DFT results

r2SCAN meta-GGA run on F8Na2Pu (I4/mmm, No. 139) finished: hole mass (in the ab plane) = 22 m_e, hole mass (along c) = 32 m_e